First-principles data

| formula | symmetry | method | incompressibility [GPa] |
|---|---|---|---|
| Co<sub>8</sub>P<sub>8</sub>Te<sub>5</sub>Se<sub>3</sub> | P1 | r2SCAN | 125 |